* orthorhombic Cu2Ba2SO3 (Fmmm): DFT-PBEsol (remark: doubtful: the cell and its end members may not have kept one structure) energy of mixing from BaCuO2 and BaCuS2 in the P4/mmm structure 139.3 meV/atom